Compound; Symmetry; Case; Theory; Remark; Result
MoS₂; -; sulfur recoil atom, polytype 2H, knock-on atom with 3 bonds to Mo, 150-atom box at 0 K, r2SCAN+rVV10 cell parameters, knock-on direction roughly 3° from [0001̄] and 128° away from heading toward a bonded neighbor, Mo atom 4.7 Å ahead lying 0.2 Å off the launch axis, initial kinetic energy 8.29 eV, one simulation; r²SCAN molecular dynamics; -; "kinetic energy of the primary knock-on atom at 39.35 fs 0.66 eV; kinetic energy of the primary knock-on atom at 60.58 fs 0.13 eV; kinetic energy of the primary knock-on atom at 87.12 fs 0.38 eV; kinetic energy of the primary knock-on atom at 134.9 fs 0.09 eV; kinetic energy of the primary knock-on atom at 198.6 fs 0.02 eV; kinetic energy of the primary knock-on atom at 294.15 fs 0.17 eV"
amorphous SiO2 with 4.1 OH per nm²; -; "reaction [C4H9O3P]H* + Hf(MeCp)2Me(OMe) → [C4H9O3P]Hf(MeCp)2(OMe)* + CH4 (Hf(MeCp)2Me(OMe) = methoxo(methyl)bis(methylcyclopentadienyl)hafnium) at a full inhibitor layer of butylphosphonic acid (bound by BuPO3H2 + OH* → PC4H10O3* + H2O; 3.4 per nm²), less one molecule per cell,, 1.45 nm² cell"; HSE06-D3(BJ)//r²SCAN+rVV10; "not checked against measurements; one patch of a glass that a learned potential made; the slab has a lower form"; "energy change of reaction from isolated reactants to adsorbed products -2.22 eV; energy of the separated products relative to the separated reactants -2.02 eV"
amorphous InGaZnO4 with 6.9 OH per nm²; -; "reaction HfCl4 → HfCl3* + Cl* at a full inhibitor layer of butanethiol (bound by BuSH + OH* → C4H9S* + H2O; 5.2 per nm²), 1.16 nm² cell, gas at 10 Pa"; transition-state theory on rev-vdW-DF2//r²SCAN+rVV10; "not checked against measurements; a surface atom is drawn up, over an unknown barrier; from a constrained structure, not a true saddle; one patch of a glass that a learned potential made; the slab has a lower form; the top may be a constrained point on the way into the layer; with estimated vibrations"; log10 of the forward rate constant from the adsorbed state (s⁻¹) at 250 °C 2.7
zircon (ZrSiO₄); -; lanthanum substituting for zirconium, energetically preferred configuration in each charge state; HSE06; not checked against measurements; "lowest eigenvalue of the elastic dipole tensor in charge state -1, with the Fermi level at the VBM (positive for lattice expansion) 24.4 eV; intermediate principal value of the elastic dipole tensor (positive = expansive) for charge state -1, Fermi level at the VBM 24.4 eV; elastic dipole tensor, max. principal value (q = -1, EF at VBM, > 0 for expansion) 26.2 eV"
3C-SiC; F4̄3m; phosphorus substituting for silicon complexed with a carbon vacancy defect, energetically preferred configuration in each charge state; HSE06; not checked against measurements; "charge-state +2 relaxation volume, Fermi level pinned to the valence band edge -1.7 Å^3; trace of the relaxation volume tensor for q = +2, EF at the CBM -2.5 Å^3; strain derivative of the defect formation energy, dE_f/dε, for biaxial tension in the (001) plane, q = +2, EF at the VBM 32 meV/%; rate of change of the formation energy with uniaxial-stress tensile strain along [110], q = +2, Fermi energy at the valence band edge, lowest value over orientations -29 meV/%; upper limit over orientations of the formation energy vs. tensile strain slope, uniaxial stress along [110], charge +2, Fermi energy at the valence band edge 63 meV/%"
CH₃CH₂CH₂CH on the Si-terminated C49-TiSi₂(021) surface (a < c < b); -; -; optB88-vdW//rev-vdW-DF2; the same calculation in rev-vdW-DF2 missed its lab check; formation energy ΔEf with respect to gaseous CH₄ and H₂ 2.33 eV
lanthanum-doped wurtzite Al₀.₇₅Sc₀.₂₅N (8.33% of cation sites); -; (0001) film, +3% biaxial strain, one Al₃₂Sc₁₂La₄N₄₈ SQS, single-domain; r²SCAN; not checked against measurements; "C11 241 GPa; C12 112 GPa; C13 115 GPa; C33 179 GPa; C44 97 GPa"
clean InN(11-20); -; reaction Be (adatom) + In (top layer) → Be (top layer) + In (adatom) (an adatom's exchange into the top layer), 1.40 nm² cell; RPBE//r²SCAN+rVV10; not checked against measurements; "E_act 0.43 eV; reverse barrier from an intermediate 2.89 eV; ΔE‡_overall, largest rise from any state to a subsequent one 0.45 eV"